| formula | space group | case | functional | remark | result |
|---|---|---|---|---|---|
| Ru | P63/mmc | randomly distributed Ta_Ru substitutional defects, 6.2 per 100 lattice sites | r2SCAN on PBEsol geometries | - | approximate relative contribution of ruthenium to the PDOS at EF 95 %; approximate relative contribution of tantalum to the PDOS at EF 5 % |
| CoSi2 | Fm-3m | randomly distributed Zn_Co substitutional defects, 2.9 per 100 lattice sites, or 9% of the Co sites | r2SCAN on PBEsol geometries | - | approximate relative contribution of cobalt to the PDOS at EF 74 %; approximate relative contribution of silicon to the PDOS at EF 24 %; approximate relative contribution of zinc to the PDOS at EF 2 % |
| amorphous Ni54Al36C10 | - | melt-quenched | r2SCAN on PBEsol geometries | some light atoms bonded to each other; not fully relaxed; a learned potential made the glass | rough relative contribution of nickel to the PDOS at the Fermi level 90 %; rough relative contribution of aluminum to the PDOS at the Fermi level 6 %; rough relative contribution of carbon to the PDOS at the Fermi level 4 % |
| Al3Ti | I4/mmm | randomly placed Ti atoms on Al sites, D022 structure, 3.1 per 100 lattice sites, or 4% of the Al sites, begun with parallel moments | DFT (PBEsol) | relaxed without spin | approximate relative contribution of titanium to the PDOS at EF 91 %; approximate relative contribution of aluminum to the PDOS at EF 9 % |